First-principles data

Formula & Case & Theory & Result \\
\hline
vapor-phase conversion of RhCl(PF3) into RhH(SH)Cl(PF3) via H2S oxidative addition & - & ωB97X-D3(BJ) & S-H distance (broken bond, in the product) 2.67 Å; S-H Mayer bond order (broken bond, in the product) 0.03; Rh-S distance (new bond in the product) 2.28 Å; Rh-S Mayer bond order (new bond in the product) 1.00; Rh-H distance (new bond in the product) 1.50 Å; Rh-H Mayer bond order (new bond in the product) 0.91 \\
the transition state of the gas-phase oxidative addition WCp2 + H2S → WHCp2(SH) & triplet path & ωB97X-D3(BJ) & S-H distance (breaking bond) 1.81 Å; S-H Mayer bond order (breaking bond) 0.33; W-S distance (forming bond) 3.26 Å; W-S Mayer bond order (forming bond) 0.29; W-H distance (forming bond) 1.79 Å; W-H Mayer bond order (forming bond) 0.59 \\